First-principles data

Formula	Case	Functional	Remark	Conversion reaction energy [eV]
bare monoclinic HfO2(-111)	reaction Hf* + GeCl4(g) → [1 Ge in Hf's place]* + HfCl4(g) at a top Hf atom (originally bonded to 6 O), 1.31 nm² cell	r²SCAN+rVV10	not checked against measurements	2.46